When hafnium titanate (HfTiO₄) [P2₁/m, no. 11] (at a pressure of 6 GPa) is calculated with PBE, the largest O–ligand distance in the first coordination shell is 2.274 Å and the ΔV/V_0 is -3.749 %.

We ran PBE+D3(BJ) on ReMo₂HfS₈ [P3m1, no. 156] (uniaxial strain ε = -4.5% along [0001]) and found that its lattice parameter a is 3.266 Å, its c-axis lattice parameter is 22.71 Å, its mass density is 6.437 g/cm³, its mean NN distance is 2.428 Å, its shortest bond length from S to its first coordination sphere is 2.382 Å and its largest S–ligand distance in the first coordination shell is 2.499 Å.